DFT (PBEsol) gives a gallium-for-aluminum substitution (next to 2 Co and 6 Ni) in CoNi<sub>2</sub>Al<sub>3</sub> in #164 (1-in-18 replacement) a substitution energy of 0.5 eV. DFT (PBEsol) gives C substituting for N in wurtzite GaN in P63mc (1 in 18) a substitution energy of 3.7 eV.